PBEsol run on Ti-Ni-Cu compound TiNi₃Cu₂ [P4/mmm, #123] finished: ΔHf = -0.19 eV per atom
SevenNet-0+D3(BJ) (machine-learned potential) run on F₄LuS₄Sc₃ [I4mm, #107] finished: bulk modulus B = 126 GPa
r2SCAN run on cadmium hafnium nitride (CdHf₃N₄) [Pm3̄m, #221] finished: bulk modulus B = 258 GPa
PBEsol run on Cr2Se3 [R-3c] (remark: without LO-TO splitting) finished: highest Γ-point phonon frequency = 275 cm⁻¹
HISS run on Cl₂Cs₂F₄Ti [C2/m, #12], at 1 GPa (remark: without LO-TO splitting) finished: highest Γ-point phonon frequency = 606 cm⁻¹
PBEsol run on ordered MgS₀.₂Se₀.₈ [I4/mmm, #139] finished: low-frequency dielectric constant = 17.9
BEEF-vdW run on Sr-Mg compound SrMg₄ [Fmmm, #69] finished: DOS within ~0.4 eV of EF = 0.646 states/eV per atom
HLE17 run on MgZrIrIn [F-43m] finished: orientationally averaged effective hole mass (harmonic average) = 0.610 mₑ